Crystal & Symmetry & System & Functional & Remark & Magnetic moment [μB per atom] \\
\hline
Mo$_{4}$CoGaSe$_{5}$S$_{3}$ & Cm, #8 & - & DFT-r2SCAN & - & 0.14 \\
Mn$_{3}$Cr$_{8}$Si$_{5}$ & Pm-3m, #221 & - & DFT-HSE06 & - & 1.19 \\
MnPt$_{3}$O$_{8}$ & R-3m, #166 & - & DFT-r2SCAN & not the ground state & 0.25 \\
NiCu$_{3}$(110) surface & P4/mmm, #123 & 3.5 Å slab & DFT-r2SCAN & - & 0.16 \\
V$_{2}$HfMoO$_{8}$(010) surface & Cmm2, #35 & 10.0 Å slab & HISS & - & 0.28 \\
LiVF4 & Cmmm & (100) surface, 9.6 Å film & rMS-RPBEl & - & 0.33 \\
CoSnF$_{6}$(10-10) surface & R-3, #148 & 4.5 Å slab & DFT-PBEsol & - & 0.38 \\
Cs$_{2}$IrOCl$_{5}$(001) surface & Cmcm, #63 & 12.9 Å slab & DFT-PBEsol & - & 0.22 \\
PbMn$_{2}$Br$_{6}$ & C2/m, #12 & - & TASK & - & 1.11 \\
YFeGe & I4/mmm, #139 & - & DFT (LDA) & - & 0.00 \\
CePd2Si2 & I4/mmm & (100) surface, 6.2 Å film & PBEsol+SOC & - & 0.13 \\
UNi$_{2}$P$_{2}$(100) surface & I4/mmm, #139 & 5.6 Å slab & PBEsol+SOC & doubtful & 0.38 \\
CrAlSe$_{3}$ & P2$_{1}$/m, #11 & - & TASK & - & 0.60 \\
IrCo(010) surface & Pnma, #62 & 8.4 Å slab & HISS & - & 1.46 \\
FeCo3Ni8 & P-31m & - & GAM & - & 1.14 \\
CoPt$_{4}$ & - & thin film exposing the (10-11) face, film thickness ~7 Å, {733}-oriented with respect to the parent cubic axes, Ir in place of the outermost Pt & DFT-HSE06 & - & 0.87 \\
Ca$_{3}$FeN$_{3}$(001) surface & Cmcm, #63 & 7.4 Å slab & DFT-PBEsol & - & 0.41 \\
FeSn & Cmmm, #65 & - & MS-B86bl & - & 0.99 \\
MnRuIn$_{2}$Sn$_{2}$ & P42$_{1}$2, #90 & - & BEEF-vdW & - & 0.50 \\
InMnI3 & - & (110) film, about 8 Å thick (on the ordered crystal's own axes) & DFT (LDA) & not the ground state & 1.00 \\
UPtGe(100) surface & Imm2, #44 & 8.7 Å slab & DFT-PBEsol & - & 0.72 \\
BaSrCu$_{6}$O$_{8}$ & Immm, #71 & - & DFT-HSE06 & doubtful & 0.12 \\
Cs$_{3}$RbRhO$_{4}$ & Cm, #8 & - & DFT-PBEsol & - & 0.33 \\
CoSi(100) surface & Pnma, #62 & 10.6 Å slab & DFT (LDA) & - & 0.20 \\